Computed values

PdMgSrBa [R3m] by GGA-PBEsol -> average DOS within approximately ±0.2 eV of the Fermi level 0.704 states/eV per atom, Voigt–Reuss–Hill shear modulus 5.60 GPa, aggregate Young's modulus Y (VRH) 15.32 GPa, stiffness matrix element C11 35.32 GPa, stiffness matrix element C12 25.99 GPa, stiffness matrix element C13 10.40 GPa
Mn3Ga [P63/mmc], (10-10) surface, 8.8 Å film by HSE (remark: not the ground state) -> average DOS within approximately ±0.2 eV of the Fermi level 0.391 states/eV per atom, spin polarisation in the vicinity of the Fermi level -30.48 %, max. atomic spin moment ms 3.946 Bohr magnetons
Pt2YMg, (110) film, t ≈ 7 Å, outermost Mg atoms replaced with Cd by BEEF-vdW -> average DOS within approximately ±0.2 eV of the Fermi level 0.257 states/eV per atom
Pt5Rh4, (110) film, thickness ≈ 12 Å, indexed as {100} in the underlying cubic cell, Ni substituted for the outermost Pt by GGA-PBEsol -> average DOS within approximately ±0.2 eV of the Fermi level 1.817 states/eV per atom, spin polarisation in the vicinity of the Fermi level 0.28 %, max. atomic spin moment ms 0.714 Bohr magnetons